Calculated properties

crystal & case & functional & remark & passivation reaction energy (negative if exothermic) exchanging atoms with orthorhombic S8 and grey As (Fermi level at mid-gap of In0.5Ga0.5As) [eV] \\
\hline
an As dangling bond (backed by one As, one Ga and one In) with S in place of the As near the interface of Al2O3 on As-terminated In0.5Ga0.5As(001) & 0.9 Å into the In0.5Ga0.5As from interface 1, the upper As-terminated (001) face of In0.5Ga0.5As against Al2O3 & HSE06 & one site in one model; not checked against measurements & -0.95 \\